Simulation summary

CoSi (amorphous), melt-quenched
functional: PBEsol
remark: a learned potential made the glass
d$_{min}$(Co–Co): 2.33 angstrom
shortest d(Co–Si): 2.13 angstrom
d$_{min}$(Si–Si): 2.32 angstrom

CoSi2 [Fm-3m], randomly placed Si vacancies, 5.8 per 100 lattice sites, or 9% of the Si sites
functional: PBEsol
minimum Co–Co nearest-neighbor distance: 2.33 angstrom
minimum interatomic distance r$_{min}$ for Co-Si pairs: 2.17 angstrom
minimum Si–Si nearest-neighbor distance: 2.45 angstrom